Simulation summary

1. hexagonal BN, Al substitutional on B next to a B antisite on the N site (Al_{B}–B_{N}), at the measured lattice, charge -2, atom: Al with 2 N at 1.77 Å and 1 B at 1.88 Å, part of the defect: PBEsol ΔSCF on r²SCAN geometries (remark: such values missed their lab check, which had only other elements) Al 2p binding energy minus that of aluminum substituting for boron in charge state 0 -2.39 eV
2. cubic Sc₂O₃, Al substitutional on Sc next to a Zr substitutional on Sc (Al_{Sc}–Zr_{Sc}), charge -1, on the Sc site with 6 O at 2.12 Å and the Sc site with 6 O at 2.08 to 2.16 Å, atom: Al with 6 O at 1.89 to 1.99 Å, part of the defect: r²SCAN ΔSCF (remark: such values missed their lab check, which had only other elements) Al 2p binding energy minus that of aluminum substituting for scandium in charge state 0 -0.36 eV, initial-state contribution to the Al 2p core-level shift relative to substitutional Al on the Sc site in charge state 0 -0.28 eV, final-state contribution to the Al 2p core-level shift relative to Al on the Sc site in charge state 0 -0.08 eV
3. amorphous ZrO2 on amorphous Al2O3, Al atom (bonded to 4 O at 1.84 to 1.87 Å; 1.7 Å from the defect's centre; 2.7 Å into the amorphous Al2O3 from the interface) at an O vacancy (charge 0; 1.1 Å into the amorphous Al2O3 from the interface) in a stack: HSE06 ΔSCF (remark: atoms' shifts narrowly missed their lab check; one small model of the interface; the frozen core made Al's shifts 12% off in test molecules) Al 2p binding energy shift relative to the average inside the defect-free amorphous Al₂O₃ -0.95 eV
4. Al₂O₃/Al₀.₂₅Ga₀.₇₅N(0001) interface, Al atom (bonded to 3 N at 1.87 to 1.89 Å and 1 S at 2.24 Å; bonded to the added S; 1.7 Å into the Al0.25Ga0.75N from the interface at the N face (000-1) of Al0.25Ga0.75N) at an N dangling bond (backed by two Ga and one Al) with S in place of the N (charge 0; 0.6 Å into the Al0.25Ga0.75N from the interface at the N face (000-1) of Al0.25Ga0.75N) in a stack: PBEsol ΔSCF on HSE06 geometries (remark: atoms' shifts narrowly missed their lab check; one small model of the interface; the glass has partly ordered; the frozen core made Al's shifts 12% off in test molecules) Al 2p BE shift vs. the same atom without the defect 0.02 eV, Al 2p ΔBE, initial-state part (with defect minus without, same atom) 0.14 eV, Al 2p ΔBE, final-state part (with defect minus without, same atom) -0.12 eV
5. amorphous Al2O3 on amorphous InGaZnO4, Al atom (bonded to 4 O at 1.72 to 1.87 Å; bonded to the added O; 3.8 Å into the amorphous Al2O3 from the interface) at interstitial O (charge 0; 2.3 Å into the amorphous Al2O3 from the interface) in a stack: r²SCAN ΔSCF on HSE06 geometries (remark: atoms' shifts narrowly missed their lab check; one small model of the interface; includes a wider rearrangement of the stack; atoms move off their sites; the frozen core made Al's shifts 12% off in test molecules) Al 2p binding energy shift relative to the average inside the defect-free amorphous Al₂O₃ 0.35 eV
6. pseudomorphic Al₀.₂₅Ga₀.₇₅N layer on a GaN(0001) substrate, Al atom (bonded to 3 N at 1.81 Å; 2.4 Å from the defect's centre; 6.0 Å into the Al0.25Ga0.75N from the interface at the N face (000-1) of GaN) at an N vacancy (charge +3; 6.1 Å into the Al0.25Ga0.75N from the interface at the Ga face (0001) of GaN) in a stack: PBEsol ΔSCF on HSE06 geometries (remark: atoms' shifts narrowly missed their lab check; one small model of the interface; the alloy is an ordered stand-in; a final state kept from drawing electrons into an empty level; the frozen core made Al's shifts 12% off in test molecules) Al 2p BE shift vs. the same atom without the defect 1.61 eV, Al 2p ΔBE, initial-state part (with defect minus without, same atom) 1.70 eV, Al 2p ΔBE, final-state part (with defect minus without, same atom) -0.09 eV
7. non-crystalline Al₂O₃ layer over a non-crystalline InGaZn₄O₇ underlayer, Al atom (bonded to 5 O at 1.76 to 1.90 Å; 4.6 Å from the defect's centre; 3.3 Å into the amorphous Al2O3 from the other interface) at an O vacancy with added H (charge +3; 3.7 Å into the amorphous Al2O3 from the interface) in a stack: HSE06 ΔSCF (remark: atoms' shifts narrowly missed their lab check; one small model of the interface; includes a wider rearrangement of the stack; atoms move off their sites; the passivant doesn't stay bonded at the defect; a lower structure may be missing; the frozen core made Al's shifts 12% off in test molecules) Al 2p binding energy shift relative to the average inside the defect-free amorphous Al₂O₃ 1.00 eV
8. 4H-SiC (space group P6₃mc, #186), Al substitutional on Si next to a vacant C site (Al_{Si}–Vac_{C}), 4H polytype, charge -1, on the C site with 4 Si at 1.88 to 1.90 Å and the Si site with 4 C at 1.88 to 1.89 Å, atom: Al with 3 C at 1.97 to 2.04 Å, part of the defect: PBEsol ΔSCF on r²SCAN geometries (remark: such values missed their lab check, which had only other elements; the ground state's spin is unsure) Al 2p binding energy minus that of aluminum substituting for silicon in charge state -1 0.65 eV
9. Mo/a-Al₂O₃/Mo junction with (110)-oriented electrodes, Al atom (bonded to 3 O at 1.81 to 1.83 Å and 1 Mo at 2.70 Å; 2.3 Å into the amorphous Al2O3 from the electrode's outer plane) in a stack: PBEsol ΔSCF on r²SCAN geometries (remark: atoms' shifts narrowly missed their lab check; one small model of the interface; the stack has a lower, rebuilt form; the shift's zero is unsure by a few tenths of an eV; the frozen core made Al's shifts 12% off in test molecules) Al 2p binding energy shift relative to the average in amorphous Al₂O₃ at 3 to 5.5 Å from the metal -1.18 eV, Al 2p core-level shift in the initial-state approximation with respect to the mean line in the amorphous Al₂O₃ between 3 and 5.5 Å from the metal -0.09 eV, final-state (relaxation) component of the Al 2p chemical shift referenced to the mean peak position in amorphous Al₂O₃ at 3 to 5.5 Å from the metal -1.09 eV
10. α-Al₂O₃ (space group R3̄c, #167), La substitutional on Al next to a vacant Al site (La_{Al}–Vac_{Al}), charge -3, atom: Al with 6 O at 1.84 to 1.98 Å, 2.4 Å from the defect: HSE06 ΔSCF on r²SCAN geometries (remark: such values missed their lab check, which had only other elements) change in aluminum 2p binding energy from its perfect-crystal value -1.55 eV
11. zircon-type HfSiO₄, Al substitutional on Si next to an Al substitutional on Si (Al_{Si}–Al_{Si}), charge 0, atom: Al with 4 O at 1.70 to 1.86 Å, part of the defect: HSE06 ΔSCF on r²SCAN geometries (remark: such values missed their lab check, which had only other elements) Al 2p binding energy minus that of aluminum substituting for silicon in charge state -1 1.07 eV
12. wurtzite AlN, B substitutional on Al next to a S substitutional on N (B_{Al}–S_{N}), charge -1, atom: Al with 3 N at 1.86 to 1.87 Å and 1 S at 2.17 Å, 2.2 Å from the defect: HSE06 ΔSCF on r²SCAN geometries (remark: such values missed their lab check, which had only other elements) change in aluminum 2p binding energy from its perfect-crystal value -0.43 eV
13. bixbyite Y₂O₃, Al substitutional on Y next to an Al substitutional on Y (Al_{Y}–Al_{Y}), charge 0, on the Y site with 6 O at 2.25 to 2.33 Å and the Y site with 6 O at 2.28 Å, atom: Al with 4 O at 1.82 to 1.89 Å, part of the defect: HSE06 ΔSCF on r²SCAN geometries (remark: such values missed their lab check, which had only other elements) Al 2p binding energy minus that of aluminum substituting for yttrium in charge state 0 -0.37 eV